With DFT (r2SCAN), we obtain for Rh2VGa [I4/mmm] a bulk modulus B0 of 228 GPa.
With r²SCAN+rVV10, we obtain for trigonal CaLa₂Se₃ [P3̄m1] a bulk modulus B0 of 66 GPa.
With r²SCAN+U, we obtain for triclinic Mn₂NbV₃(PO₄)₆ [P1] a bulk modulus B0 of 136 GPa.
With DFT (r2SCAN), we obtain for MoSb2O6 [P-1] a bulk modulus B0 of 48 GPa.
With DFT (r2SCAN), we obtain for orthorhombic La₂Ni₄Al₅ [Fmmm] a bulk modulus B0 of 100 GPa.
With DFT (r2SCAN), we obtain for orthorhombic Ba₂Nb₂O₇ [Cmc2₁] a bulk modulus B0 of 72 GPa.
Calculations on monoclinic AsTeSe [C2/m] with r²SCAN+rVV10 yield a bulk modulus B0 of 26 GPa.
With DFT (r2SCAN), we obtain for Cu3Zn(OH)6Cl2 [R-3m] a bulk modulus B0 of 74 GPa.
With DFT (r2SCAN), we obtain for tetragonal BeZnSi₂As₄ [I4̄] a bulk modulus B0 of 80 GPa.
With DFT (r2SCAN), we obtain for La3Zn4Ge2 [C2/m] a bulk modulus B0 of 69 GPa.
Calculations on YGa2Bi [P4/mmm] with DFT (r2SCAN) yield a bulk modulus B0 of 62 GPa.
With DFT (r2SCAN), we obtain for ScMgAgAl [F-43m] a bulk modulus B0 of 76 GPa.
Calculations on hexagonal Sc₃Mg₂Ni₃ [P6₃/mcm] with DFT (r2SCAN) yield a bulk modulus B0 of 84 GPa.
With DFT (r2SCAN), we obtain for rhombohedral V₃MnRu₄ [R3̄m] a bulk modulus B0 of 251 GPa.
Calculations on hexagonal Ni₂TaAl [P6₃/mmc] with DFT (r2SCAN) yield a bulk modulus B0 of 208 GPa.
With DFT (r2SCAN), we obtain for Ca2IrCuGa [Imm2] a bulk modulus B0 of 74 GPa.
With DFT (r2SCAN), we obtain for tetragonal Na₂Ca₂Ta₃O₁₀ [I4/mmm] a bulk modulus B0 of 132 GPa.
Calculations on tetragonal Ti₅In₂Sb [I4/mmm] with DFT (r2SCAN) yield a bulk modulus B0 of 117 GPa.
Calculations on tetragonal Ba₂TaO₄ [I4/mmm] with DFT (r2SCAN) yield a bulk modulus B0 of 124 GPa.
Calculations on orthorhombic HfIrGe [Pnma] with DFT (r2SCAN) yield a bulk modulus B0 of 211 GPa.
With DFT (r2SCAN), we obtain for triclinic Pt₂O₃F₂ [P1̄] a bulk modulus B0 of 135 GPa.
With DFT (r2SCAN), we obtain for monoclinic Ag₂In₂GeO₆ [C2/m] a bulk modulus B0 of 91 GPa.
Calculations on Cu2FeGa [P4/mmm] with DFT (r2SCAN) yield a bulk modulus B0 of 145 GPa.
With DFT (r2SCAN), we obtain for cubic Ni₈RuSe₈ [Fm3̄m] a bulk modulus B0 of 115 GPa.